Simulation summary

* Y₂ScZn in P4mm, #99, (110) slab, 7.3 Å thick layer: hybrid DFT (HSE06) WF 3.02 eV